Computed values

1. F6HgSb (P42/mcm): r²SCAN field gradient Vzz (Hg) 1.61 ×10²¹ V/m², field gradient's asymmetry (Hg) 0.19, quadrupole coupling size (Hg) 15.1 MHz, highest NQR line (Hg) 7.59 MHz
2. BaCu2P4 (Fddd), conduction-band electrons: HSE06 with spin–orbit coupling Seebeck coefficient at 900 K (doping 1e+19 per cm³) -5 μV/K
3. CrF6Hg (P-1): r2SCAN+U effective density of valence states at 300 K 1.1e+20 per cm³, distance to the next valence band of its spin 0.18 eV, distance to the valence top of the other spin 0.82 eV
4. WMo2Te2Se4 (P3m1), electrons: HSE06 with spin–orbit coupling highest power factor over relaxation time (with a coefficient of at least 100 microvolt per K, 300 K) 2.3 ×10¹⁰ W/(m K² s), highest power factor over relaxation time (with a coefficient of at least 100 microvolt per K, 600 K) 11 ×10¹⁰ W/(m K² s)